| Compound | Functional | Result |
|---|---|---|
| Zr(0001) on CaF2(110) (fluorite structure) | r²SCAN+rVV10 with HSE06 band edges | electron barrier 2.85 eV |
| ScSi on Si(001), with segregated Ge | r²SCAN | interface energy 1.04 J/m² |